Computed values

Compound  Case  Theory  Remark  Distance between Sr and its nearest neighbor F in the 0 charge state [Å]  off-center distance of the Sr dopant, charge state 0 [Å]  Distance between Sr and its nearest neighbor F in the -1 charge state [Å]  off-center distance of the Sr dopant, charge state -1 [Å]
rhombohedral AlF3  substitutional Sr impurity at the Al site (Sr_Al)  DD-RSH-CAM  this charge state isn't settled  2.20  0.38  2.21  0.01